{"formula": "tetragonal (P42/nmc) ZrO2 with Y on 6.25% of the cation sites and compensating vacancies on 1.56% of the O sites", "case": "clamped to the polar phase's (001) plane at 0% biaxial strain, in its own lowest orientation, one quasi-random Zr30Y2O63 cell", "xc": "HSE06 on r2SCAN+rVV10 geometries", "remark": "not checked against measurements", "top of the occupied states relative to that of the polar orthorhombic Pca2_1 film, anion-aligned [eV]": -0.12, "ΔE_CBM vs polar Pca21 film (anion alignment) [eV]": 0.64}
{"formula": "monoclinic (P21/c) Hf0.5Zr0.5O2 with Ce on 6.25% of the cation sites", "case": "clamped to the polar phase's (111) plane at +2% biaxial strain, in its own lowest orientation, one quasi-random Hf15Zr15Ce2O64 cell", "xc": "HSE06 on r2SCAN+rVV10 geometries", "remark": "not checked against measurements", "top of the occupied states relative to that of the polar orthorhombic Pca2_1 film, anion-aligned [eV]": -0.16, "ΔE_CBM vs polar Pca21 film (anion alignment) [eV]": 0.16}